First-principles data

- tetragonal KNaAlF5 (P4/mmm, no. 123): DFT-HSE06 theoretical direct gap E_g^dir 8.57 eV
- FeOsCl8 (Immm): DFT-HSE06 theoretical direct gap E_g^dir 1.58 eV, density ρ 2.92 g cm⁻³
- orthorhombic Cr2TiNbO8 (Imm2, no. 44): r2SCAN+U theoretical direct gap E_g^dir 0.26 eV
- triclinic K4NiO4 (P-1, no. 2): DFT-r2SCAN theoretical direct gap E_g^dir 0.32 eV
- trigonal CaGe2Cl4 (P-3m1, no. 164): HSEsol theoretical direct gap E_g^dir 1.11 eV, density ρ 2.62 g cm⁻³, formation energy with respect to competing phases 37 meV atom⁻¹
- hexagonal CsLuS2 (P63/mmc, no. 194): DFT-HSE06 theoretical direct gap E_g^dir 3.89 eV
- cubic ordered Rb0.5K1.5S (Pn-3m, no. 224): DFT-HSE06 theoretical direct gap E_g^dir 3.15 eV
- NaYSe2 (R-3m): DFT-HSE06 theoretical direct gap E_g^dir 3.75 eV
- monoclinic terbium niobate (TbNbO4) (C2/c, no. 15): DFT-HSE06 (remark: 4f levels left out) theoretical direct gap E_g^dir 5.49 eV
- Ba2HfSnO6 (Fm-3m): DFT-HSE06 theoretical direct gap E_g^dir 5.83 eV
- triclinic ordered Na0.5Li1.5SO4 (P1, no. 1): DFT-HSE06 theoretical direct gap E_g^dir 7.23 eV, density ρ 2.25 g cm⁻³, formation energy with respect to competing phases 24 meV atom⁻¹
- orthorhombic KNbB2O6 (Pmn21, no. 31): DFT-HSE06 theoretical direct gap E_g^dir 5.16 eV
- trigonal CdThBr6 (P-31c, no. 163): DFT-HSE06 theoretical direct gap E_g^dir 4.75 eV
- scheelite LuNbO4 (I41/a): DFT-HSE06 theoretical direct gap E_g^dir 5.45 eV
- MnUO4 (Imma): DFT-HSE06 theoretical direct gap E_g^dir 1.47 eV
- orthorhombic Rb2PtAs2 (Cmcm, no. 63): HSEsol theoretical direct gap E_g^dir 1.26 eV, theoretical fundamental gap including spin–orbit effects 1.21 eV, density ρ 5.72 g cm⁻³, formation energy with respect to competing phases -40 meV atom⁻¹
- tetragonal Cs2CuInCl6 (P4/mmm, no. 123): DFT-HSE06 theoretical direct gap E_g^dir 1.16 eV
- MgZn8P6 (C2/m), no spin: DFT-r2SCAN theoretical direct gap E_g^dir 0.63 eV
- orthorhombic SiHS (Fdd2, no. 43): DFT-HSE06 theoretical direct gap E_g^dir 4.52 eV
- cubic potassium hexafluorogermanate: PBE0 theoretical direct gap E_g^dir 9.51 eV, density ρ 3.04 g cm⁻³, formation energy with respect to competing phases -57 meV atom⁻¹ [expt.: density = 3.01 g/cm³ (cubic)]
- beta-BaZn2As2 (I4/mmm): HSEsol theoretical direct gap E_g^dir 0.62 eV, density ρ 6.20 g cm⁻³, formation energy with respect to competing phases 25 meV atom⁻¹
- BaAl3(HPO4)(PO4)(OH)6 (Cm): r2SCAN+rVV10 theoretical direct gap E_g^dir 6.13 eV
- LuBiF6 (P-6): DFT-r2SCAN theoretical direct gap E_g^dir 6.21 eV
- trigonal Cs2LuScO4 (P-3m1, no. 164): DFT-r2SCAN theoretical direct gap E_g^dir 3.36 eV